When the initial uptake of (cyclopentadienyl)trimethoxohafnium after the inhibitor acetylacetone (enol) (100 Pa; a layer with a one-molecule gap in each cell wherever it stays) on uncovered W(110) vs. NH2/NH-terminated amorphous Si3N4 (4.3 and 4.3 per nm² respectively) (precursor gas at 10 Pa) is calculated with transition-state theory on r²SCAN+rVV10 (no better than guessing on published processes) (remark: this method missed its lab check on sticking probabilities; first steps on ideal surfaces, not a film's selectivity; one patch of a glass that a learned potential made; the slab has a lower form; this approach missed its lab check on selectivity; uptake on W(110) is rough), the log10 of the ratio of the uptake rate on W(110) to that on Si3N4 at 150 °C is 3.4, the log10 of the ratio of the uptake rate on W(110) to that on Si3N4 at 250 °C is 3.9 and the log10 of the ratio of the uptake rate on W(110) to that on Si3N4 at 350 °C is 4.5.